When P4mm BaTiO3(110) on I-42d CuGaSe2(101), fit 2 is calculated with r2SCAN+rVV10 with HSE06 band edges, the valence band offset E$_v$(BaTiO$_3$) − E$_v$(CuGaSe$_2$) is -2.51 eV and the conduction band offset E$_c$(BaTiO$_3$) − E$_c$(CuGaSe$_2$) is -0.592 eV.

When a PrOI (001) [P4/nmm]/BaTiO$_3$ (100) [P4mm] heterostructure, lattice match 2 is calculated with r2SCAN+rVV10 with HSE06 band edges (remark: 4f levels left out), the valence band offset E$_v$(PrOI) − E$_v$(BaTiO$_3$) is 0.635 eV and the conduction band offset E$_c$(PrOI) − E$_c$(BaTiO$_3$) is 1.67 eV.

When a GdNbO$_4$ (010) [C2/c]/GeSe (001) [Pnma] heterostructure is calculated with r2SCAN+rVV10 with HSE06 band edges (remark: 4f levels left out), the valence band offset E$_v$(GdNbO$_4$) − E$_v$(GeSe) is -3.15 eV and the conduction band offset E$_c$(GdNbO$_4$) − E$_c$(GeSe) is 0.709 eV.

We ran r2SCAN+rVV10 with HSE06 band edges on a K$_2$S$_3$ (110) [Cmc2$_1$]/RuAl$_2$ (111) [Fddd] heterostructure and found that its valence band offset E$_v$(K$_2$S$_3$) − E$_v$(RuAl$_2$) is -0.946 eV and its conduction band offset E$_c$(K$_2$S$_3$) − E$_c$(RuAl$_2$) is 0.828 eV.

We ran r2SCAN+rVV10 with HSE06 band edges on a Ba$_2$ZrO$_4$ (001) [I4/mmm]/CdSnAs$_2$ (100) [I$\bar{4}$2d] heterostructure and found that its valence band offset E$_v$(Ba$_2$ZrO$_4$) − E$_v$(CdSnAs$_2$) is -3.23 eV and its conduction band offset E$_c$(Ba$_2$ZrO$_4$) − E$_c$(CdSnAs$_2$) is 1.18 eV.

When a PbZrO$_3$ (001) [Pbam]/YCuO$_2$ (11$\bar{2}$0) [P6$_3$/mmc] heterostructure is calculated with r2SCAN+rVV10 with HSE06 band edges, the valence band offset E$_v$(PbZrO$_3$) − E$_v$(YCuO$_2$) is -0.822 eV and the conduction band offset E$_c$(PbZrO$_3$) − E$_c$(YCuO$_2$) is -1.22 eV.

When a ZnTe (110) [F$\bar{4}$3m]/LaYO$_3$ (001) [Pnma] heterostructure is calculated with r2SCAN+rVV10 with HSE06 band edges, the valence band offset E$_v$(ZnTe) − E$_v$(LaYO$_3$) is 1.98 eV and the conduction band offset E$_c$(ZnTe) − E$_c$(LaYO$_3$) is -2.34 eV.

When a CaWO$_4$ (101) [I4$_1$/a]/ZnO (10$\bar{1}$0) [P6$_3$mc] heterostructure is calculated with r2SCAN+rVV10 with HSE06 band edges, the valence band offset E$_v$(CaWO$_4$) − E$_v$(ZnO) is -1.23 eV and the conduction band offset E$_c$(CaWO$_4$) − E$_c$(ZnO) is 1.83 eV.

We ran r2SCAN+rVV10 with HSE06 band edges on a Ca$_2$Si (100) [Pnma]/ZrSiO$_4$ (110) [I4$_1$/amd] heterostructure and found that its valence band offset E$_v$(Ca$_2$Si) − E$_v$(ZrSiO$_4$) is 5.65 eV and its conduction band offset E$_c$(Ca$_2$Si) − E$_c$(ZrSiO$_4$) is -0.165 eV.

When a GaN (110) [F$\bar{4}$3m]/ZnTe (110) [F$\bar{4}$3m] heterostructure is calculated with r2SCAN+rVV10 with HSE06 band edges, the valence band offset E$_v$(GaN) − E$_v$(ZnTe) is -1.23 eV and the conduction band offset E$_c$(GaN) − E$_c$(ZnTe) is -0.256 eV.

We ran r2SCAN+rVV10 with HSE06 band edges on I4/m Ba2CaWO6(112) on F-43m InSb(110) and found that its valence band offset E$_v$(Ba$_2$CaWO$_6$) − E$_v$(InSb) is -3.19 eV and its conduction band offset E$_c$(Ba$_2$CaWO$_6$) − E$_c$(InSb) is 0.969 eV.

We ran r2SCAN+rVV10 with HSE06 band edges on a Si$_3$Ge (112) [P$\bar{4}$m2] [diamond structure (110)]/CuGaS$_2$ (110) [I$\bar{4}$2d] heterostructure and found that its valence band offset E$_v$(Si$_3$Ge) − E$_v$(CuGaS$_2$) is 1.20 eV and its conduction band offset E$_c$(Si$_3$Ge) − E$_c$(CuGaS$_2$) is -0.157 eV.

We ran r2SCAN+rVV10 with HSE06 band edges on a CaPtO$_3$ (010) [Cmcm]/WS$_2$ (0001) [P6$_3$/mmc] heterostructure and found that its valence band offset E$_v$(CaPtO$_3$) − E$_v$(WS$_2$) is 0.130 eV and its conduction band offset E$_c$(CaPtO$_3$) − E$_c$(WS$_2$) is 1.73 eV.

When a RbLuS$_2$ (0001) [R$\bar{3}$m]/ZnS (111)A [F$\bar{4}$3m] heterostructure is calculated with r2SCAN+rVV10 with HSE06 band edges, the valence band offset E$_v$(RbLuS$_2$) − E$_v$(ZnS) is 2.74 eV and the conduction band offset E$_c$(RbLuS$_2$) − E$_c$(ZnS) is 2.57 eV.

When a ZrS$_3$ (001) [P2$_1$/m]/CaWO$_4$ (001) [I4$_1$/a] heterostructure is calculated with r2SCAN+rVV10 with HSE06 band edges, the valence band offset E$_v$(ZrS$_3$) − E$_v$(CaWO$_4$) is 1.96 eV and the conduction band offset E$_c$(ZrS$_3$) − E$_c$(CaWO$_4$) is -1.66 eV.

We ran r2SCAN+rVV10 with HSE06 band edges on R-3c Fe2O3(0001) on R-3c Al2O3(0001) and found that its valence band offset E$_v$(Fe$_2$O$_3$) − E$_v$(Al$_2$O$_3$) is 0.866 eV and its conduction band offset E$_c$(Fe$_2$O$_3$) − E$_c$(Al$_2$O$_3$) is -3.89 eV.